With DFT-PBEsol, we obtain for hexagonal gold beryllium antimonide (AuBeSb) (P63mc) a density of states within about 0.2 eV of the Fermi level of 0.133 states/eV per atom, a shear modulus (Hill average) of 24.39 GPa, a Young's modulus (Hill average) of 65.71 GPa, an elastic constant C11 of 128.3 GPa, an elastic constant C12 of 74.45 GPa and an elastic constant C13 of 42.31 GPa. Calculations on Hf3Nb2Al3 (P63/mcm) with DFT-PBEsol yield a density of states within about 0.4 eV of the Fermi level of 0.719 states/eV per atom. Calculations on Y2TaNbO8 (C2) (-3% uniaxial strain along [010]) with HSE06@PBE yield a theoretical smallest direct gap of 5.874 eV. With r²SCAN+rVV10, we obtain for rhombohedral Si2C3 (R3m) (pressure: 1.5 GPa) (remark: doubtful: the cell's symmetry or starting geometry may have kept it from a lower structure) a volume of 9.6 Å³ per atom. Calculations on tetragonal BaCu2PBr (I4mm) (biaxially strained by +1% in the (001) plane) with DFT-PBE yield a volume of 25.3 Å³ per atom. Calculations on monoclinic magnesium zinc tungsten oxide (MgZnW2O8) (P2) with DFT-PBEsol (remark: doubtful: it includes the strain energy of another functional's geometry) yield a formation energy of -2.23 eV per atom. Calculations on tetragonal LiInO2 with DFT-PBE yield a lowest optical phonon at the zone centre (negative if imaginary) of 117.3 cm⁻¹, a mean electronic relative permittivity of 4.421, a long-wavelength refractive index (mean over directions) of 2.103 and a birefringence (extraordinary less ordinary index) of -0.004. With DFT (LDA), we obtain for tetragonal Cu2PbPAs (P4mm) (remark: doubtful: it includes the strain energy of another functional's geometry) a formation energy of 0.12 eV per atom.